| Formula | Case | Theory | Remark | E_a(from adsorbed state, 250 °C) in the Arrhenius rate law [eV] | log10 of the forward prefactor in s⁻¹ at 250 °C, with the adsorbed state as the initial state | lg(k/s⁻¹) for the reaction starting from the adsorbed state, 250 °C | lg(k_rev/s⁻¹), T = 250 °C | log10 of the reaction probability at 250 °C |
|---|---|---|---|---|---|---|---|---|
| methylated amorphous SiO2 (a model of SiOCH), with 2.8 Si-CH3 and 1.4 OH per nm² | reaction [C7H18NO2Si]* + Ru(tmm)(CO)3 → [C7H18NO2Si]Ru(tmm)(CO)2* + CO (Ru(tmm)(CO)3 = tricarbonyl(trimethylenemethane)ruthenium) at a full inhibitor layer of (3-aminopropyl)triethoxysilane (bound by APTES + H* → SiC7H18NO2* + C2H6O; 0.7 per nm²), 1.45 nm² cell, gas at 10 Pa | transition-state theory on r2SCAN+rVV10 | not checked against measurements; an unconfirmed saddle; one patch of a glass that a learned potential made; the slab may have a lower form; with estimated vibrations | 1.82 | 13.1 | -4.4 | 3.7 | -16.8 |